With r2SCAN on r2SCAN+rVV10 geometries, we obtain for an F atom (bonded to Ti, and to Hf of the surface) of intact adsorbed TiF4 on a-HfO2 with OH coverage of 6.7 nm⁻² (surface coverage 0.84 nm⁻²) (remark: one small patch, and a learned potential made the glass; partly dissociated, with a bond stretched by over 18%; a bond of the surface opens) a Q_Bader of F (ground state) of -0.75 e, a F Bader charge (core-hole state, incl. hole charge) of -0.01 e and a Bader electrons gained by the adsorbate upon core-hole creation (overestimates the charge transfer) of 0.21.